First-principles data

Calculations on orthorhombic Ca₂CoPdO₅ [No. 36] with r2SCAN+U yield an electron density-of-states effective mass of 3.1 m_e, a 300 K effective density of conduction-band states NC of 1.4e+20 cm^-3, a splitting between the lowest CB and the next like-spin CB of 0.43 eV, a hole effective mass mp* of 6.8 m_e, a valence-band density-of-states effective mass of 9.3 m_e and an effective density of states at the valence band edge at 300 K of 7.1e+20 cm^-3. With r2SCAN, we obtain for ZrCo2Zn [Fm-3m] (remark: metallic, and in good metals electrons carry most of the heat) a B/G ratio of 1.90, a longitudinal speed of sound of 5.21 km/s, a speed of sound (transverse waves) of 2.90 km/s, a vm of 3.23 km/s, a TD of 400 K and a κL,min of 1.1 W m-1 K-1. With r2SCAN, we obtain for Ba4YNb3O12 [Im-3m] an absorptive part of the interband relative permittivity at 0.5 eV of 0.34, an absorptive part of the interband relative permittivity at 0.75 eV of 5.5, an absorptive part of the interband relative permittivity at 1 eV of 6.6, an absorptive part of the interband relative permittivity at 1.25 eV of 2.6, an absorptive part of the interband relative permittivity at 1.5 eV of 1.2 and an absorptive part of the interband relative permittivity at 2 eV of 0.12. Calculations on K3BiO3 [I-43m] with r2SCAN yield a B/G ratio of 1.84, a longitudinal speed of sound of 3.52 km/s, a speed of sound (transverse waves) of 1.98 km/s, a vm of 2.20 km/s, a TD of 234 K and a κL,min of 0.53 W m-1 K-1. With r2SCAN, we obtain for In2Ge2O7 [Fd-3m] a modulus of elasticity in shear of 97.8 GPa, a Young's modulus of 257 GPa, a Poisson coefficient of 0.31, a theoretical density of 7.00 g/cc, a K of 229 GPa and a Ranganathan–Ostoja-Starzewski anisotropy index of 0.50. Experiment gives Cs2Nb4O11 (pyrochlore-like) a band gap of 3.7 eV. With r2SCAN, we obtain for orthorhombic Cs₂Nb₄O₁₁ [No. 74] a band gap Eg neglecting spin-orbit coupling (r2SCAN) of 3.58 eV. With r2SCAN, we obtain for monoclinic Ni₂Pt₈Au [No. 12] a magnetic polarization J of 0.29 T and a spin polarization at the Fermi level of -24 %. Calculations on orthorhombic chromium selenide bromide (CrSeBr) [No. 59] with r2SCAN+rVV10 yield a mean atoms-in-molecules (AIM) basin volume for Cr of 10.5 Å^3, a mean atoms-in-molecules (AIM) basin volume for Se of 26.7 Å^3 and a mean atoms-in-molecules (AIM) basin volume for Br of 33.6 Å^3.